Simulation summary

Task: estimate the r2SCAN+rVV10 result for MoCl5 adsorbed on a full inhibitor layer of FC6H4NH2 (bound by FC6H4NH2 → C6H5NF* + ½ H2; 2.7 per nm²) on clean W(110) surface (lateral cell area: 1.48 nm²) (remark: it binds more strongly between the inhibitors; the adsorbed precursor is ionized, so this holds only at about one per cell).
Answer: shortest distance from the molecule's Cl to an inhibitor's H 2.49 Å, height of the precursor's Mo above the undisturbed layer's top heavy atom 2.0 Å and net Bader charge of the adsorbed molecule -0.81 e

Q: What does r2SCAN+rVV10 give for bis(ethylcyclopentadienyl)ruthenium adsorbed on a full inhibitor layer of pinacolborane (bound by HBpin → BC6H12O2* + ½ H2; 2.5 per nm²), less one molecule per cell, on clean Ru(0001) surface (lateral cell area: 1.57 nm²)?
A: The shortest distance from the molecule's H to the surface's Ru is 1.83 Å, the shortest distance from the molecule's Ru to the surface's Ru is 2.43 Å, the height of the precursor's Ru above the undisturbed layer's top heavy atom is -3.4 Å and the net Bader charge of the adsorbed molecule is -0.22 e.

Q: What does transition-state theory on rev-vdW-DF2//r2SCAN+rVV10 give for the reaction Mo(NtBu)2(NMe2)* + H2 → MoH(NtBu)(NHtBu)(NMe2)* on wurtzite CoO(0001) with 5.7 bridging OH per nm² (a model of cobalt's native oxide), carrying the product of O-H* + Mo(NtBu)2(NMe2)2 → O-Mo(NtBu)2(NMe2)* + HNMe2 (1.40 nm² cell, gas at 10 Pa) (remark: not checked against measurements; the reference surface relaxed to a lower form; this method nearly closes the oxide's gap)?
A: The Arrhenius activation energy of the reaction from the adsorbed state (250 °C) is 1.05 eV, the log10 of the rate constant of the reaction from the adsorbed state in s⁻¹ (250 °C) is -0.4, the log10 of the reverse rate constant in s⁻¹ (250 °C) is 3.2 and the log10 of the forward rate per site in s⁻¹, ignoring the reverse reaction (250 °C) is -7.7.

Q: What does transition-state theory on optB88-vdW//r2SCAN+rVV10 give for HCl adsorbed on a full inhibitor layer of acetic acid (bound by AcOH + OH* → C2H3O2* + H2O; 0.7 per nm²) on amorphous SiO₂ with a methylated surface, used as a model of SiOCH, having 2.8 Si-CH₃ and 1.4 OH per square nanometer (lateral cell area: 1.45 nm²) (remark: r2SCAN+rVV10 missed its lab check on layers' densities and losses; one patch of a glass that a learned potential made; the slab may have a lower form)?
A: The Arrhenius activation energy of molecular desorption (250 °C) is 0.34 eV, the log10 of the rate constant of molecular desorption in s⁻¹ (150 °C) is 10.6, the log10 of the rate constant of molecular desorption in s⁻¹ (250 °C) is 11.4, the log10 of the rate constant of molecular desorption in s⁻¹ (350 °C) is 11.9 and the log10 of the rate constant of molecular desorption in s⁻¹ (450 °C) is 12.3.

Q: What does transition-state theory on r2SCAN+rVV10 give for the reaction Ru(tmm)(CO)3 → Ru(tmm)(CO)2* + CO* (Ru(tmm)(CO)3 = tricarbonyl(trimethylenemethane)ruthenium) at a full inhibitor layer of 1-hexyne (bound by BuCCH → C6H9* + ½ H2; 5.6 per nm²), less one molecule per cell, on bare TiN(100) (1.78 nm² cell, gas at 10 Pa) (remark: not checked against measurements; from a constrained structure, not a true saddle; the top may be a constrained point on the way into the layer; with estimated vibrations)?
A: The Arrhenius activation energy of the reaction from the adsorbed state (250 °C) is 0.57 eV, the log10 of the prefactor of the reaction from the adsorbed state in s⁻¹ (250 °C) is 12.1, the log10 of the rate constant of the reaction from the adsorbed state in s⁻¹ (250 °C) is 6.6, the log10 of the reverse rate constant in s⁻¹ (250 °C) is 9.5 and the log10 of the forward rate per site in s⁻¹, ignoring the reverse reaction (250 °C) is -2.6.

Task: estimate the r2SCAN+rVV10 result for dicarbonyl(cyclopentadienyl)(ethyl)ruthenium adsorbed on a full inhibitor layer of butanethiol (bound by BuSH → C4H9S* + ½ H2; 6.1 per nm²), less one molecule per cell, on clean Cu(111) surface (lateral cell area: 1.48 nm²) (remark: not checked against measurements).
Answer: molecular adsorption energy (negative if bound) -0.53 eV

Q: What does transition-state theory on optB88-vdW//r2SCAN+rVV10 give for tris(cyclopentadienyl)lanthanum adsorbed on a full inhibitor layer of aniline (bound by aniline + OH* → C6H6N* + H2O; 4.2 per nm²) on amorphous HfO₂ with 6.7 OH/nm² (lateral cell area: 1.19 nm²) (remark: not checked against measurements; one patch of a glass that a learned potential made; with estimated vibrations)?
A: The Arrhenius activation energy of molecular desorption (250 °C) is 1.02 eV, the log10 of the rate constant of molecular desorption in s⁻¹ (150 °C) is 5.4, the log10 of the rate constant of molecular desorption in s⁻¹ (250 °C) is 7.8 and the log10 of the rate constant of molecular desorption in s⁻¹ (350 °C) is 9.3.

Task: estimate the transition-state theory on ωB97M-V//r2SCAN+rVV10 result for tetrakis(dimethylamido)hafnium adsorbed on a full inhibitor layer of aniline (bound by aniline → aniline*; 0.9 per nm²) on a-Al₂O₃ with 7.2 F/nm² (1.11 nm² supercell, gas pressure 10 Pa) (remark: not checked against measurements; one patch of a glass that a learned potential made; the slab has a lower form; with estimated vibrations).
Answer: log10 of the equilibrium fractional coverage by the intact molecule, ignoring reactions (250 °C) -0.7